compound	symmetry	case	functional	remark	formation energy [eV]
NaAgSe	P4/nmm	neutral Ag-on-Na antisite, 24-atom cell, from the pure elements	DFT-PBEsol	doubtful: it includes the strain energy of another functional's geometry	1.80
WNbS2Se2	P-6m2	neutral Se monovacancy (VSe), 24 atoms per supercell, pure elements as reference	DFT-PBE	doubtful: it includes the strain energy of another functional's geometry	1.78
TaNbN2	Pm	neutral N vacancy (next to 5 Ta), 24-atom cell, from the pure elements	DFT (LDA)	doubtful: it includes the strain energy of another functional's geometry	4.88
Mn3Si	Fm-3m	neutral Mn vacancy (next to 4 Mn and 4 Si), 32-atom cell, Si-rich	SevenNet-0 (machine-learned potential)	-	0.79
Ge7Si	R3m	neutral Ge vacancy (site 3 of 7), 32-atom cell, Ge-rich	MACE-MPA-0 (machine-learned potential)	-	1.75
TlI	I4/mmm	neutral I self-interstitial (I_i), +1% biaxial (001) strain, 32-atom supercell, I-rich conditions	DFT (LDA)	doubtful: it includes the strain energy of another functional's geometry	-0.04
Al2CS	R-3m	neutral S-on-Al antisite, 28-atom cell, from the pure elements	WC	doubtful: it includes the strain energy of another functional's geometry	3.38
K3TaSb2O9	P-3m1	neutral Sb monovacancy (VSb), 30 atoms per supercell, pure elements as reference	MACE-MPA-0 (machine-learned potential)	-	10.92
Ti3WCN	Imm2	neutral H interstitial defect (H_i), 30 atoms per supercell, pure elements as reference	PET-OMat-S (machine-learned potential)	-	-0.52
Ba3SnTi2O9	Cmm2	neutral Ba monovacancy (VBa) (site 2 of 2), 30 atoms per supercell, pure elements as reference	r2SCAN+D3(BJ)-ATM	doubtful	10.11
WSSe	P-6m2	neutral S monovacancy (VS), 24 atoms per supercell, pure elements as reference	PBE+D3(BJ)	-	3.73
PbHCl	P63/mmc	neutral Cl vacancy, 24-atom cell, from the pure elements	DFT-PBEsol	-	2.94
HfGeZr2S8	P-42m	neutral Zr monovacancy (VZr), 24 atoms per supercell, pure elements as reference	PET-OMat-S (machine-learned potential)	-	7.25
Ga4TeSe2S	P3m1	neutral Ga-on-S antisite (GaS), 32 atoms per supercell, pure elements as reference	PET-OMat-S+D3(BJ) (machine-learned potential)	-	2.72
HfZrO4	P-4m2	neutral Zr interstitial, 24-atom cell, from the pure elements	MACE-MPA-0 (machine-learned potential)	-	4.85
MgSe2O5	Pbcn	neutral O monovacancy (VO) (site 2 of 3), 32 atoms per supercell, pure elements as reference	DFT-PBE	doubtful: it includes the strain energy of another functional's geometry	1.97
TiS	P63/mmc	neutral S vacancy, 36-atom cell, S-rich	PET-MAD-S 1.6 (machine-learned potential)	-	4.13
Al7Te10	R32	neutral Li interstitial defect (Li_i), supercell of 34 atoms, under tellurium-rich conditions	PBE+D3(BJ)	doubtful: it includes the strain energy of another functional's geometry	-0.74
Na6SbBi	P-6m2	neutral Na monovacancy (VNa) (next to 1 Bi, 7 Na and 3 Sb), 24 atoms per supercell, pure elements as reference	DFT-PBEsol	-	1.26
GaAlO3	Cm	neutral Al monovacancy (VAl) (4-fold site), 30 atoms per supercell, pure elements as reference	DFT-PBEsol	-	12.39
LiBeAs	P4/nmm	neutral As monovacancy (VAs), 48 atoms per supercell, pure elements as reference	AM05	doubtful: it includes the strain energy of another functional's geometry	3.69
HfTiO4	Pc	neutral Hf vacancy, 24-atom cell, from the pure elements	DFT-PBEsol	-	16.42
TaNbO5	Pmm2	neutral Nb monovacancy (VNb), 28 atoms per supercell, pure elements as reference	DFT-PBEsol	doubtful: it includes the strain energy of another functional's geometry	12.74
KCuO	I4/mmm	neutral Cu interstitial, 36-atom cell, from the pure elements	PW91	doubtful: it includes the strain energy of another functional's geometry	2.19
Sn2S3Se	P3m1	neutral S-on-Se antisite (SSe) (site 1 of 2), 36 atoms per supercell, pure elements as reference	PET-MAD-S 1.6+D3(BJ) (machine-learned potential)	-	-0.33
Cs2NiO2	I4/mmm	neutral Cs monovacancy (VCs), 25 atoms per supercell, pure elements as reference	DFT (LDA)	doubtful: it includes the strain energy of another functional's geometry	3.34
Si2CGe	P3m1	neutral F interstitial defect (F_i), 36 atoms per supercell, pure elements as reference	PET-MAD-S 1.6 (machine-learned potential)	-	-2.28
monoclinic HfO2	-	neutral Hf self-interstitial (Hf_i), supercell of 24 atoms, under hafnium-rich conditions	DFT-PBE	doubtful: it includes the strain energy of another functional's geometry	6.03
HfZrTi2O8	I-4	neutral Cu interstitial defect (Cu_i), 24 atoms per supercell, pure elements as reference	DFT-PBEsol	-	4.24
LiOH	P4/nmm	neutral H self-interstitial (H_i), 48 atoms per supercell, pure elements as reference	optB86b-vdW	doubtful: it includes the strain energy of another functional's geometry	2.60
BC2As	Pmm2	neutral B monovacancy (VB), 32-atom supercell at +1% equibiaxial strain parallel to (100), pure elements as reservoirs	DFT-PBEsol	-	1.08
Hf3Ge2	P4/mbm	neutral Ge monovacancy (VGe), supercell of 30 atoms, under germanium-rich conditions	DFT (r2SCAN)	doubtful: it includes the strain energy of another functional's geometry	3.27